First-principles data

FeRh7 [I4/mmm, No. 139] was studied in DFT (PBEsol), where its incompressibility equals 271 GPa.
PbN3I [P2_1/m, No. 11] was studied in r2SCAN meta-GGA, where its conduction-band effective mass equals 1.21 mₑ.
Within HSE06 hybrid DFT, ordered Mg0.4Hg0.6S0.8Se0.2 [Imm2, No. 44] is found to have a formation energy of -0.7 eV per atom.
PbHg3SSe3 [P3m1, No. 156] (ε_biax = -1.5% in the (0001) plane) was studied in HSE06 hybrid DFT, where its relative change in the (0001) interplanar spacing equals 1.319 %.
Within r2SCAN+D3(BJ), C2H8ClN5O [P-1, No. 2] (-4.5% strain applied along the [001] axis) is found to have a d_max from N to its first coordination shell of 1.389 angstrom and a ⟨ε⊥⟩ of 2.654 %.
Cs2CrClBr5 [I4mm, No. 107] (ε_biax = +1.2% in the (001) plane) was studied in r2SCAN meta-GGA, where its DOS within ~0.2 eV of EF equals 1.166 states/eV per atom, its spin polarisation in the vicinity of the Fermi level equals 57.00 %, its maximum local spin moment equals 2.836 μ_B, its E_strained − E_unstrained equals 0.906 meV/atom and its average in-plane stress (tensile positive) equals 0.171 GPa.
Within Stillinger-Weber (force field), Cd3Zn3S2Se4 [Cm, No. 8] is found to have an incompressibility of 65 GPa.
tantalum [Pm-3n, No. 223] was studied in MS2, where its DOS within ~0.2 eV of EF equals 0.993 states/eV per atom.
Ba2AgB2O6 [C2/m, No. 12] was studied in vdW-DF2, where its DOS within ~0.4 eV of EF equals 0.122 states/eV per atom.
Within WC, Ni3Fe [Pmmm, No. 47] is found to have a net spin moment of 1.1 μ_B/atom. In the lab, Ni3Fe (Cu3Au type, Pm-3m) shows a saturation moment per atom of 1.2 μB (0 K, ordered state).
CuGaSi2O6 [R3, No. 146] was studied in GLLB-SC (remark: doubtful), where its hole eff. mass (directional harmonic avg.) equals 4.366 mₑ.
Within rMGGAC, Hf2VS6 [R-3, No. 148] (pressurized to 1 GPa) is found to have a spin polarisation in the vicinity of the Fermi level of 89.00 % and a maximum local spin moment of 1.269 μ_B.
Within AM05, WRhNi2 [I4/mmm, No. 139] is found to have a volume of 12 Å³ per atom.
La4Ir3Ge [Pmm2, No. 25] (pressurized to 3 GPa) was studied in DFT (PBEsol), where its DOS within ~0.2 eV of EF equals 0.557 states/eV per atom.
RuFe2ZnC [P4/mmm, No. 123] (pressurized to 10 GPa) was studied in LDA+SOC, where its DOS within ~0.2 eV of EF equals 0.910 states/eV per atom, its maximum local spin moment equals 1.367 μ_B and its maximum magnitude of the site-projected orbital moment equals 0.037 μ_B.
Within DFT-LDA, In5Ga2BN8 [P3m1, No. 156] (remark: doubtful: it includes the strain energy of another functional's geometry) is found to have a formation energy of -0.4 eV per atom.